Computed values

According to rSCAN, K₂PbHfTe₄ (P2/m, no. 10) (remark: doubtful: it includes the strain energy of another functional's geometry) has an E$_f$ of -0.99 eV/atom.